{"compound": "gaseous SiH3I⁻", "system": "doublet, anion of: iodosilane", "method": "ωB97X-D3(BJ)", "widest H–Si–I angle [deg]": 153}